[AM05] rock-salt SiC in Fm-3m (remark: doubtful: it includes the strain energy of another functional's geometry): energy relative to the P3m1 phase = 630.3 meV per atom